MgCN2 (R-3m, No. 166) by r²SCAN+rVV10 → lowest hole effective mass in any crystal direction 1.40 mₑ, maximum eigenvalue of the hole effective-mass tensor 1.66 mₑ, energy separation between the VBM and the opposite-spin valence band edge 0.00 eV, energy separation between the highest and second-highest valence bands at the VBM k-point 0.00 eV
GeSeS (P21/c, No. 14) by r²SCAN+rVV10 → lowest hole effective mass in any crystal direction 1.41 mₑ, maximum eigenvalue of the hole effective-mass tensor 5.77 mₑ, energy separation between the VBM and the opposite-spin valence band edge 0.00 eV, energy separation between the highest and second-highest valence bands at the VBM k-point 0.24 eV
YMoO3 (Pnma) by r²SCAN+U+rVV10 → lowest hole effective mass in any crystal direction 3.29 mₑ, maximum eigenvalue of the hole effective-mass tensor 5.14 mₑ, energy separation between the VBM and the opposite-spin valence band edge 0.00 eV, energy separation between the highest and second-highest valence bands at the VBM k-point 0.15 eV
FeSn2(CN)6 (P-3) by r²SCAN+rVV10 → lowest hole effective mass in any crystal direction 1.89 mₑ, maximum eigenvalue of the hole effective-mass tensor 3.68 mₑ, energy separation between the VBM and the opposite-spin valence band edge 0.00 eV, energy separation between the highest and second-highest valence bands at the VBM k-point 0.55 eV
SrZnSe2 (I-42d, No. 122) by r²SCAN+rVV10 → lowest hole effective mass in any crystal direction 0.25 mₑ, maximum eigenvalue of the hole effective-mass tensor 0.98 mₑ, energy separation between the VBM and the opposite-spin valence band edge 0.00 eV, energy separation between the highest and second-highest valence bands at the VBM k-point 1.19 eV
Sr2VN3 (C2/c, No. 15) by r²SCAN+rVV10 → lowest hole effective mass in any crystal direction 0.93 mₑ, maximum eigenvalue of the hole effective-mass tensor 5.81 mₑ, energy separation between the VBM and the opposite-spin valence band edge 0.00 eV, energy separation between the highest and second-highest valence bands at the VBM k-point 0.08 eV
tetragonal KN3 (I4/mcm) by r²SCAN+rVV10 → lowest hole effective mass in any crystal direction 1.28 mₑ, maximum eigenvalue of the hole effective-mass tensor 11.36 mₑ, energy separation between the VBM and the opposite-spin valence band edge 0.00 eV, energy separation between the highest and second-highest valence bands at the VBM k-point 0.36 eV
Mg2HgCdSe4 (I-42m, No. 121) by r²SCAN+rVV10 → lowest hole effective mass in any crystal direction 0.84 mₑ, maximum eigenvalue of the hole effective-mass tensor 1.13 mₑ, energy separation between the VBM and the opposite-spin valence band edge 0.00 eV, energy separation between the highest and second-highest valence bands at the VBM k-point 0.00 eV
Cd3ZnSe4 (P-43m) by r²SCAN+rVV10 → lowest hole effective mass in any crystal direction 0.80 mₑ, maximum eigenvalue of the hole effective-mass tensor 0.80 mₑ, energy separation between the VBM and the opposite-spin valence band edge 0.00 eV, energy separation between the highest and second-highest valence bands at the VBM k-point 0.00 eV
Ca2Ni3O8 (C2/m, No. 12) by r²SCAN+U+rVV10 → lowest hole effective mass in any crystal direction 1.86 mₑ, energy separation between the VBM and the opposite-spin valence band edge 0.00 eV, energy separation between the highest and second-highest valence bands at the VBM k-point 0.33 eV
Ti(CO3)2 (P21/c, No. 14) by DFT-r2SCAN → lowest hole effective mass in any crystal direction 1.67 mₑ, maximum eigenvalue of the hole effective-mass tensor 3.83 mₑ, valence-band DOS effective mass 2.50 mₑ, energy separation between the highest and second-highest valence bands at the VBM k-point 0.29 eV, smallest separation ΔE_min to the next band for near-edge hole states 0.05 eV, energy separation between the VBM and the opposite-spin valence band edge 0.00 eV
SnTeS (P21/c, No. 14) by r²SCAN+rVV10 → lowest hole effective mass in any crystal direction 0.39 mₑ, maximum eigenvalue of the hole effective-mass tensor 6.29 mₑ, energy separation between the VBM and the opposite-spin valence band edge 0.00 eV, energy separation between the highest and second-highest valence bands at the VBM k-point 0.31 eV
Sm2(CN2)3 (C2/m, No. 12) by r²SCAN+rVV10 → lowest hole effective mass in any crystal direction 0.80 mₑ, maximum eigenvalue of the hole effective-mass tensor 17.76 mₑ, energy separation between the VBM and the opposite-spin valence band edge 0.00 eV, energy separation between the highest and second-highest valence bands at the VBM k-point 0.85 eV
MgCdZn2Se4 (I-4) by r²SCAN+rVV10 → lowest hole effective mass in any crystal direction 0.81 mₑ, maximum eigenvalue of the hole effective-mass tensor 0.84 mₑ, energy separation between the VBM and the opposite-spin valence band edge 0.00 eV, energy separation between the highest and second-highest valence bands at the VBM k-point 0.00 eV